Simulation summary

Ca<sub>3</sub>N<sub>2</sub> (C2/m)
functional: DFT (r2SCAN)
phonon free energy at 50 K: 49 meV/atom
phonon free energy at 100 K: 47 meV/atom
phonon free energy at 200 K: 36 meV/atom
phonon free energy at 298 K: 15 meV/atom
phonon free energy at 600 K: -87 meV/atom
phonon free energy at 1000 K: -280 meV/atom

MgCu<sub>2</sub> Laves phase
functional: DFT (r2SCAN)
phonon free energy at 50 K: 32 meV/atom
phonon free energy at 100 K: 29 meV/atom
phonon free energy at 200 K: 13 meV/atom
phonon free energy at 298 K: -15 meV/atom
phonon free energy at 600 K: -143 meV/atom
phonon free energy at 1000 K: -372 meV/atom

Ba<sub>3</sub>AgBiO<sub>6</sub> (R-3c)
functional: DFT (r2SCAN)
phonon free energy at 50 K: 41 meV/atom
phonon free energy at 100 K: 37 meV/atom
phonon free energy at 200 K: 19 meV/atom
phonon free energy at 298 K: -9 meV/atom
phonon free energy at 600 K: -134 meV/atom
phonon free energy at 1000 K: -358 meV/atom

Y3BiS6 (R-3)
functional: r²SCAN+rVV10
phonon free energy at 50 K: 34 meV/atom
phonon free energy at 100 K: 30 meV/atom
phonon free energy at 200 K: 12 meV/atom
phonon free energy at 298 K: -17 meV/atom
phonon free energy at 600 K: -147 meV/atom
phonon free energy at 1000 K: -379 meV/atom

melilite-type Ho<sub>2</sub>Be<sub>2</sub>SiO<sub>7</sub>
functional: DFT (r2SCAN)
phonon free energy at 50 K: 90 meV/atom
phonon free energy at 100 K: 89 meV/atom
phonon free energy at 200 K: 82 meV/atom
phonon free energy at 298 K: 70 meV/atom
phonon free energy at 600 K: 0.0 meV/atom
phonon free energy at 1000 K: -143 meV/atom

chalcopyrite ZnSnN<sub>2</sub>
functional: DFT (r2SCAN)
phonon free energy at 50 K: 66 meV/atom
phonon free energy at 100 K: 65 meV/atom
phonon free energy at 200 K: 54 meV/atom
phonon free energy at 298 K: 37 meV/atom
phonon free energy at 600 K: -52 meV/atom
phonon free energy at 1000 K: -226 meV/atom

AgFeCr4Se8 (F-43m)
functional: DFT (r2SCAN)
phonon free energy at 50 K: 31 meV/atom
phonon free energy at 100 K: 27 meV/atom
phonon free energy at 200 K: 9 meV/atom
phonon free energy at 298 K: -21 meV/atom
phonon free energy at 600 K: -154 meV/atom
phonon free energy at 1000 K: -390 meV/atom

CsIn<sub>7</sub>S<sub>9</sub> (Pmmn)
functional: r²SCAN+rVV10
phonon free energy at 50 K: 32 meV/atom
phonon free energy at 100 K: 26 meV/atom
phonon free energy at 200 K: 5 meV/atom
phonon free energy at 298 K: -27 meV/atom
phonon free energy at 600 K: -167 meV/atom
phonon free energy at 1000 K: -412 meV/atom

TeO<sub>2</sub> (Ima2)
functional: DFT (r2SCAN)
phonon free energy at 50 K: 59 meV/atom
phonon free energy at 100 K: 55 meV/atom
phonon free energy at 200 K: 41 meV/atom
phonon free energy at 298 K: 19 meV/atom
phonon free energy at 600 K: -87 meV/atom
phonon free energy at 1000 K: -283 meV/atom

Sr<sub>3</sub>CoIrO<sub>6</sub> (C2/c)
functional: r²SCAN+U
phonon free energy at 50 K: 53 meV/atom
phonon free energy at 100 K: 51 meV/atom
phonon free energy at 200 K: 39 meV/atom
phonon free energy at 298 K: 18 meV/atom
phonon free energy at 600 K: -84 meV/atom
phonon free energy at 1000 K: -276 meV/atom

TlAgTe (Pnma)
functional: r²SCAN+rVV10
phonon free energy at 50 K: 9 meV/atom
phonon free energy at 100 K: -4 meV/atom
phonon free energy at 200 K: -46 meV/atom
phonon free energy at 298 K: -100 meV/atom
phonon free energy at 600 K: -310 meV/atom
phonon free energy at 1000 K: -650 meV/atom

AuIn<sub>3</sub>O<sub>6</sub> (P-1)
functional: DFT (r2SCAN)
phonon free energy at 50 K: 61 meV/atom
phonon free energy at 100 K: 59 meV/atom
phonon free energy at 200 K: 49 meV/atom
phonon free energy at 298 K: 30 meV/atom
phonon free energy at 600 K: -62 meV/atom
phonon free energy at 1000 K: -242 meV/atom

Rb2V3O8 (P4bm)
functional: r²SCAN+U
phonon free energy at 50 K: 67 meV/atom
phonon free energy at 100 K: 63 meV/atom
phonon free energy at 200 K: 49 meV/atom
phonon free energy at 298 K: 27 meV/atom
phonon free energy at 600 K: -77 meV/atom
phonon free energy at 1000 K: -268 meV/atom

V<sub>2</sub>CP MAX phase (P6<sub>3</sub>/mmc)
functional: DFT (r2SCAN)
phonon free energy at 50 K: 69 meV/atom
phonon free energy at 100 K: 68 meV/atom
phonon free energy at 200 K: 62 meV/atom
phonon free energy at 298 K: 49 meV/atom
phonon free energy at 600 K: -27 meV/atom
phonon free energy at 1000 K: -183 meV/atom

CaMgSn (P4/nmm)
functional: DFT (r2SCAN)
phonon free energy at 50 K: 27 meV/atom
phonon free energy at 100 K: 23 meV/atom
phonon free energy at 200 K: 2 meV/atom
phonon free energy at 298 K: -30 meV/atom
phonon free energy at 600 K: -171 meV/atom
phonon free energy at 1000 K: -419 meV/atom

Cs<sub>2</sub>Zr(IO<sub>3</sub>)<sub>6</sub> (R-3)
functional: DFT (r2SCAN)
phonon free energy at 50 K: 59 meV/atom
phonon free energy at 100 K: 55 meV/atom
phonon free energy at 200 K: 40 meV/atom
phonon free energy at 298 K: 16 meV/atom
phonon free energy at 600 K: -94 meV/atom
phonon free energy at 1000 K: -295 meV/atom

CoCr<sub>2</sub>Se<sub>3</sub>S (Cm)
functional: DFT (r2SCAN)
phonon free energy at 50 K: 35 meV/atom
phonon free energy at 100 K: 32 meV/atom
phonon free energy at 200 K: 16 meV/atom
phonon free energy at 298 K: -11 meV/atom
phonon free energy at 600 K: -135 meV/atom
phonon free energy at 1000 K: -359 meV/atom

SbB<sub>2</sub>O<sub>4</sub>F (P3<sub>2</sub>)
functional: DFT (r2SCAN)
phonon free energy at 50 K: 102 meV/atom
phonon free energy at 100 K: 101 meV/atom
phonon free energy at 200 K: 94 meV/atom
phonon free energy at 298 K: 82 meV/atom
phonon free energy at 600 K: 17 meV/atom
phonon free energy at 1000 K: -120 meV/atom

YAuTe<sub>2</sub> (R3m)
functional: r²SCAN+rVV10
phonon free energy at 50 K: 17 meV/atom
phonon free energy at 100 K: 9 meV/atom
phonon free energy at 200 K: -23 meV/atom
phonon free energy at 298 K: -66 meV/atom
phonon free energy at 600 K: -242 meV/atom
phonon free energy at 1000 K: -537 meV/atom

Zn<sub>2</sub>Mn(PO<sub>4</sub>)<sub>2</sub> (P2<sub>1</sub>/c)
functional: r²SCAN+U
phonon free energy at 50 K: 84 meV/atom
phonon free energy at 100 K: 82 meV/atom
phonon free energy at 200 K: 73 meV/atom
phonon free energy at 298 K: 57 meV/atom
phonon free energy at 600 K: -25 meV/atom
phonon free energy at 1000 K: -186 meV/atom

Sm<sub>2</sub>SiO<sub>4</sub>Se (Pbcm)
functional: DFT (r2SCAN)
phonon free energy at 50 K: 68 meV/atom
phonon free energy at 100 K: 65 meV/atom
phonon free energy at 200 K: 54 meV/atom
phonon free energy at 298 K: 34 meV/atom
phonon free energy at 600 K: -61 meV/atom
phonon free energy at 1000 K: -241 meV/atom

AgAuGa<sub>2</sub>O<sub>4</sub> (P-6m2)
functional: DFT (r2SCAN)
phonon free energy at 50 K: 60 meV/atom
phonon free energy at 100 K: 57 meV/atom
phonon free energy at 200 K: 46 meV/atom
phonon free energy at 298 K: 27 meV/atom
phonon free energy at 600 K: -69 meV/atom
phonon free energy at 1000 K: -253 meV/atom

herbertsmithite (Cu<sub>3</sub>Zn(OH)<sub>6</sub>Cl<sub>2</sub>)
functional: DFT (r2SCAN)
phonon free energy at 50 K: 141 meV/atom
phonon free energy at 100 K: 140 meV/atom
phonon free energy at 200 K: 131 meV/atom
phonon free energy at 298 K: 117 meV/atom
phonon free energy at 600 K: 42 meV/atom
phonon free energy at 1000 K: -104 meV/atom

BaMg2O3 (Immm)
functional: DFT (r2SCAN)
phonon free energy at 50 K: 60 meV/atom
phonon free energy at 100 K: 58 meV/atom
phonon free energy at 200 K: 49 meV/atom
phonon free energy at 298 K: 32 meV/atom
phonon free energy at 600 K: -58 meV/atom
phonon free energy at 1000 K: -233 meV/atom